DFT results

baddeleyite-type HfO2, iron at an interstitial site (Fe_i), charge 0, spin 1, about C1 symmetry, nucleus: O with 1 Fe at 2.02 Å and 3 Hf at 2.11 to 2.17 Å, 2.02 Å from the atom with the most spin
functional: r2SCAN on HSE06 geometries
remark: in a test radical the isotropic part was over 25% off the all-electron value
¹⁷O isotropic hyperfine coupling constant: -11.4 MHz
electron–nuclear dipolar coupling constant T for ¹⁷O (A∥ = A_iso + 2T): -3.46 MHz

fluorine-passivated β-Ga2O3(010) with 11.6 fluorine atoms per nm², reaction Ga* + 3 F* + NMe3(g) → Ga vacancy + GaF3(NMe3)(g) at a top Ga atom (originally bonded to 3 F and 2 O), periodic surface cell, 1.37 nm² in area
functional: HSE06-D3(BJ)//r2SCAN+rVV10
remark: not checked against measurements; the surface is metastable, as it has a lower form
net reaction energy per atom removed: 2.47 eV

aqueous-phase Si–O bond scission via O-attack of NH2OH on the SiO2 model cluster Si(OSiH3)F2-OSiH3, 3 added explicit waters, c(etchant) = 1 mol/L, associative path instead of the lowest path located
functional: PBE0-D3(BJ)/SMD//B3LYP-D4
remark: this method missed its lab check
ΔG‡ at 25 °C (maximum rise in G from the reactants or any prior minimum): 53.0 kJ mol⁻¹

substitutional Si at a site 3.7 Å below the Rh(100) surface
functional: rev-vdW-DF2
remark: this method missed its lab check on pure metals
substitutional formation energy E_form (Si supplied by solid silicon, Rh removed to solid rhodium): -1.09 eV

low-cristobalite SiO2(101) (single-silanol coverage: 4.9 nm⁻²), band of the symmetric Ru-C stretch of CH bonded to two C and Ru (one mode per cell) at the reacting site after the step O-H* + RuCp2 → O-Ru(C5H5)* + CpH, computational cell 1.6 nm² in area
functional: rev-vdW-DF2
remark: not checked against measurements; the product may have lower forms; less sure, as it couples to atoms that were held
IR intensity per cell with the field normal to the surface: 8.2 km/mol

decomposition of adsorbed RuO(C6H6) to adsorbed RuO and adsorbed C6H6 on the Ru(0001) surface
functional: rev-vdW-DF2
ruthenium-carbon distance in the activated complex (bond being broken): 3.18 Å
transition-state imaginary-mode wavenumber with immobile slab atoms, sign dropped: 85 cm-1
net Bader charge of the adsorbate at the transition state: -0.82 e
ΔE_ZPE‡ for the forward reaction: -0.01 eV

polar Pca2₁ ZrO2 containing Sr on 3.12% of cation sites together with compensating O-site vacancies on 1.56% of O sites, (001) film, equibiaxial strain +1%, one SQS realization (Zr31SrO63), lowest unconstrained path found for polarization switching in 32 f.u.
functional: HSE06 on r2SCAN+rVV10 geometries
remark: not checked against measurements
ΔEsw (switching barrier): 18.6 meV per formula unit

Si(100)-(2×1), with one OH and one H on each dimer, and every OH on the same side of the row, band of the bend of OH bonded to Si (one mode per cell) at the reacting site after the step O-H* + HfCl4 → O-HfCl3* + HCl, 1.2 nm² cell
functional: PBEsol
remark: not checked against measurements; the product may have lower forms; rough, from few k-points
in-plane infrared intensity Ix + Iy per cell: 130 km/mol